Computed values

La2Mg3Sb4 (space group P-3m1) by r²SCAN with spin-orbit coupling -> valley splitting at the valence band maximum (r2SCAN) 0.000 meV
SrPb3S4 (space group Pm-3m) by r²SCAN with spin-orbit coupling -> valley splitting at the valence band maximum (r2SCAN) 0.000 meV
Zn2TlLiS4 (space group I-4) by r²SCAN with spin-orbit coupling -> valley splitting at the valence band maximum (r2SCAN) 0.000 meV
SnBiRb4I3 (space group R3m) by r²SCAN with spin-orbit coupling -> valley splitting at the valence band maximum (r2SCAN) 0.000 meV
CuLi5Se3 (space group Imm2) by r²SCAN with spin-orbit coupling -> valley splitting at the valence band maximum (r2SCAN) 0.000 meV
Bi2YLiCs2 (space group P-4m2) by r²SCAN with spin-orbit coupling -> valley splitting at the valence band maximum (r2SCAN) 355 meV
HfGeTe4 (space group Cmc2_1) by r²SCAN with spin-orbit coupling -> valley splitting at the valence band maximum (r2SCAN) 0.000 meV
Na3La5Sb6 (space group R3) by r²SCAN with spin-orbit coupling -> valley splitting at the valence band maximum (r2SCAN) 0.000 meV
AuHg2S2F (space group C2) by r²SCAN with spin-orbit coupling -> valley splitting at the valence band maximum (r2SCAN) 0.000 meV
AlZn2CuSe4 (space group I-4) by r²SCAN with spin-orbit coupling -> valley splitting at the valence band maximum (r2SCAN) 0.000 meV
Pt3Ra2Cs2 (space group I2_13) by r²SCAN with spin-orbit coupling -> valley splitting at the valence band maximum (r2SCAN) 0.000 meV
double perovskite LuNaCs2Cl6 by r²SCAN with spin-orbit coupling -> valley splitting at the valence band maximum (r2SCAN) 0.000 meV
half-Heusler SnNiTi (space group F-43m) by r²SCAN with spin-orbit coupling -> valley splitting at the valence band maximum (r2SCAN) 0.000 meV
cubic K2CsSb by r²SCAN with spin-orbit coupling -> valley splitting at the valence band maximum (r2SCAN) 0.000 meV
vacancy-ordered double perovskite K2PdCl6 (space group Fm-3m) by r²SCAN with spin-orbit coupling -> valley splitting at the valence band maximum (r2SCAN) 0.000 meV
LaLi2KAs2 (space group P-3m1) by r²SCAN with spin-orbit coupling -> valley splitting at the valence band maximum (r2SCAN) 0.000 meV